Computed values

gas-phase dissociative ionization e⁻ + HNiPr2 → NHiPr + iPr⁺ + 2 e⁻, parent molecule: diisopropylamine by PBE0-D3(BJ)//ωB97X-D3(BJ) → thermochemical onset at 0 K 10.61 eV
the gas-phase dissociation W(CO)5(N2) → W(CO)4(N2) + CO by ωB97M-V//ωB97X-D3(BJ) (remark: not checked against measurements) → bond cleavage energy at 0 K 1.83 eV
H2S adsorption on the bare tetragonal-phase SrTiO3(001) slab, TiO2 termination, adsorbed as the whole molecule, 0.83 per square nanometre by RPBE-D3//r2SCAN+rVV10 (remark: not checked against measurements; the real surface's reconstruction is left out) → adsorbate binding energy E_b (more negative = stronger binding) -0.57 eV
atomic O adsorbed on chlorinated α-Al2O3(0001), with 5.1 terminal Cl and 5.1 bridging OH per nm², coverage of 0.73 nm⁻² by ωB97M-V//r2SCAN+rVV10 (remark: not checked against measurements; at best metastable, as a reacted form is lower in r2SCAN+rVV10; a bond of the surface opens) → adsorbate binding energy E_b (more negative = stronger binding) -1.60 eV, adsorption energy per half O2 molecule consumed, free O2 as reference 1.07 eV
SiH3SiH2SiH2 on Si-terminated tetragonal MoSi2(112) with 12.1 preadsorbed O atoms per nm², in-plane cell area 1.24 nm² by rev-vdW-DF2 (remark: the surface itself rearranges; the layer has a lower arrangement that the search missed; may include a further rebuilding of the surface) → shortest Si(adsorbate)–Si(surface) bond length 2.38 Å, minimum bond length from adsorbed-species hydrogen to surface silicon 1.83 Å, longest Si-H bond length in the adsorbate 1.56 Å, maximum Si-Si bond length within the adsorbate 2.35 Å
(101) surface of α-cristobalite SiO2 with Si-CH3 groups at a coverage of 4.9 nm⁻², F atom (bonded to Si of the surface) of reacted WF6 (split into CH3F5W (with CH3 from the slab, with no bond to the surface) and F (on Si)), surface coverage 0.61 nm⁻² by HSE06 ΔSCF on r2SCAN+rVV10 geometries (remark: not checked against measurements; other products may be lower) → F 1s binding energy shift relative to F bonded to W in gas-phase WF6 -1.79 eV
amorphous WO3 with 4.1 × 10¹⁴ OH/cm² (model of W native oxide), reaction O-[C3H9Si]* + MoCl5 → O-MoCl4* + [C3H9Si]Cl at a full inhibitor layer of (dimethylamino)trimethylsilane (bound by SiMe3(NMe2) + H* → SiC3H9* + C2H7N; 2.7 per nm²), less one molecule per cell,, A = 1.46 nm² per cell by r2SCAN+rVV10 (remark: not checked against measurements; an unconfirmed saddle; one patch of a glass that a learned potential made) → energy of the transition state with respect to the separated reactants 1.72 eV, barrier height measured from the adsorbed state 2.60 eV
gas-phase dissociation AlH3(C2H4)⁺ (rearranged) → AlH3 + C2H4⁺ by ωB97M-V//ωB97X-D3(BJ) (remark: not checked against measurements) → ΔE_diss(0 K) 3.02 eV
Mo (Im-3m), H bound to a monovacancy, nearest neighbors of H: 5 Mo by DFT-r2SCAN → Bader charge on H -0.40 e, volume of the H atom's Bader basin 5.2 Å3
diamond cubic Si, O–N complex (O_i–N_Si), charge 0, C1 symmetry, local vibrational mode: the 2nd highest of 4 by DFT-r2SCAN → harmonic frequency 760 cm⁻¹, harmonic vibrational frequency (64-site supercell, single k-point) 751 cm⁻¹, ν̃_harm (¹⁴N → ¹⁵N at the defect's N) 740 cm⁻¹
otherwise clean silicon(111)-2×2 with adatoms, reaction Cl* + H* → HCl(g) (recombinative desorption) at an adatom and the nearest rest atom (Ge-Cl and Ge-H), A = 1.54 nm² per surface cell by r2SCAN+rVV10 (remark: this method missed its lab check on barriers) → energy barrier 1.73 eV, activation energy of the reverse reaction starting from the adsorbed products 0.07 eV
gaseous 2,4-dimethyl-1,3-pentadiene (Hdmpd), C atom (bonded to 2 H and C), gas phase, single molecule by HSE06 ΔSCF on r2SCAN+rVV10 geometries → vacuum-referenced C 1s core-level binding energy calibrated against one experimental peak 289.44 eV, C 1s binding energy shift relative to C bonded to 4 H in gas-phase CH4 -1.40 eV
reaction Ru(C2H5)Cp(CO)* → Ru(C2H5)(Cp)* + CO* on Ru(10-15) by RPBE//rev-vdW-DF2 (remark: the barrier may be far too high, as the path may not begin at the reactant's lowest pose) → barrier height from the adsorbed reactant to the transition state 0.46 eV
InGaZnO4 (P2/m), Li on Zn's site next to Sn on In's site, with its cations ordered, in its lowest form at each charge by HSEsol (remark: the pair may not be bound; the supercell may bias an open shell's anisotropy; not checked against measurements) → minimum eigenvalue of the elastic dipole tensor P(q = +1), electron chemical potential at the VBM (positive for a defect that expands the host) -3.6 eV, intermediate principal value of the elastic dipole tensor (positive = expansive) for charge state +1, Fermi level at the VBM -2.5 eV, elastic dipole tensor, max. principal value (q = +1, E_F at VBM, > 0 for expansion) 0.9 eV
N2 as a molecular interstitial in an amorphous oxide with cation composition In:Ga = 3:1, at a site beside a void where it rests at charge 0 as an N2 molecule, with N bonded to In at 2.60 Å, and N bonded to In at 2.49 Å, Fermi level at the conduction band minimum, against N2 gas by HSE06 (relaxed in HSE06) (remark: a learned potential made the glass; not checked against measurements; without dispersion; one site in one model) → formation energy at charge 0 2.08 eV
gas-phase reaction TaF5(AsH3) → TaF5 + AsH3 by a collision-limit estimate on ωB97M(2)//PBE0-D3(BJ) (remark: not checked against measurements) → log10 of the upper limit to the high-pressure-limit rate constant (s⁻¹) at 200 °C 12.2
rhombohedral LaAlO3, C substituting for Al (C_Al), Δμ_i = 0 for all elements, relative to the elemental phases by rev-vdW-DF2 with HSE06 band edges (remark: not checked against measurements) → defect formation energy E^f for a mid-gap Fermi level 8.11 eV, thermodynamically stable charge state at E_F = E_VBM + E_g/2 1 e
amorphous In-Ga-Zn oxide (In:Ga:Zn = 10:1:1), In atom (bonded to 5 O at 2.04 to 2.30 Å), defect-free, quenched sample 4 by DFT-r2SCAN (remark: such values missed their lab check, which had only other elements; a learned potential made the glass) → nuclear quadrupole interaction constant C_Q(¹¹⁵In) -340 MHz, EFG asymmetry parameter η 0.50
free-standing HfO2 slab (parent phase: antipolar orthorhombic Pbca, orientation: (201), cation layers: 3), indexing cell: 10.0 × 5.2 × 5.0 Å, adsorbates: none by r2SCAN+rVV10 (remark: not checked against measurements) → E(parent bulk) − E(monoclinic P21/c bulk) 24.0 meV per cation
A15 Nb3Ga (Pm-3n), r2SCAN structure by LAK (remark: the lattice has imaginary phonons at 295 K in one or more functionals) → G/A (ballistic) across (001) 0.934 ×10¹⁵ S/m², G/A (ballistic) across (110) 0.992 ×10¹⁵ S/m², G/A (ballistic) across (111) 1.02 ×10¹⁵ S/m²
O vacancy in amorphous In–Ga–Zn–O with a cation ratio In:Ga:Zn of 3:1:1, simulation cell of 168 atoms, sample ID 6 by DFT-HSE06 (remark: a learned potential made the glass; not checked against measurements; the RPA puts such levels lower in energy) → E_CBM − ε(+2/0), each charge state in its own ground-state site -0.37 eV
gas-phase reaction SnCl3(NHiPr) → SnHCl3 + HN=CMe2 by CCSD(T)//PBE0-D3(BJ) (remark: not checked against measurements) → enthalpy of activation, ΔH‡, at T = 298 K for one step 216.8 kJ mol⁻¹
Co-Al compound CoAl (Pm-3m), (110) antiphase boundary, R = 1/2[1-11], after in-plane translation from the ideal configuration, out-of-plane strain ε = −3%, incl. work against the corresponding constant stress by PBEsol on r2SCAN geometries (remark: the same calculation in r2SCAN missed its lab check) → fault energy per unit area 1292 mJ/m²
4H-SiC, P–F complex (P_Si–F_C), 4H polytype, charge +1, spin 1/2, on the hexagonal site of Si and the quasi-cubic site of C, about C1 symmetry, nucleus: C with 1 P at 1.87 Å and 3 Si at 1.88 to 1.91 Å, 4.88 Å from the atom with the most spin by r2SCAN on HSE06 geometries → integrated spin magnetization in the atom's Voronoi volume 0.032 electrons